Simulation summary

When the (100) surface of Ge [P43212] (14.8 Å film, hydrogen-capped) is calculated with LAK, the calculated band gap is 1.50 eV. We ran r2SCAN+D3(BJ) on a sheet of InRhF6 [C2/m] (2 layers) and found that its calculated band gap is 2.17 eV. We ran MACE-MPA-0 (machine-learned potential) on monoclinic NNbTa [Cm] and found that its energy of formation is -0.89 eV/atom. When RuCo2GeSi2 [P4mm] is calculated with HISS, the density of states within about 0.2 eV of the Fermi level is 0.146 states/eV per atom, the spin polarisation near the Fermi level is 10.96 % and the largest spin moment on one atom is 1.203 μB. We ran DD-r2SCANH on Fe substituting for Al in delafossite CuAlO2 [R-3m] (1 in 16) and found that its calculated gap between filled and empty levels is 2.726 eV, its net spin moment of the cell is 5 μB and its largest spin moment on one atom is 4.170 μB. We ran r2SCAN+rVV10 on rhombohedral AgCa₃Cu₇Zn [R3̄m] (remark: doubtful: it includes the strain energy of another functional's geometry) and found that its energy of formation is -0.11 eV/atom. When the neutral point defect V_N (next to 1 Nb, 1 Ta and 4 Zr) in orthorhombic ordered ZrTa₀.₂₅Nb₀.₇₅N₂ [Amm2] (32 atoms/cell) is calculated with r2SCAN, the density of states within about 0.4 eV of the Fermi level is 0.386 states/eV per atom. When the point defect Se_As in rhombohedral Ag₃As₂FrRb₂ [R3̄m] (substituted fraction x = 1/8) is calculated with r2SCAN (remark: doubtful), the substitution energy is -0.14 eV.